AlCu₄In₃O₈ (P2/m) by PET-OMat-S (machine-learned potential) => volume per atom 13.2 Å³ per atom